Computed values

Crystal	Space group	Theory	Remark	E_form [eV per atom]
HfTiMoAg	P4mm	GGA-PBEsol	-	-0.11
Pb5Se3Te2	R3m	LDA	doubtful: it includes the strain energy of another functional's geometry	-0.18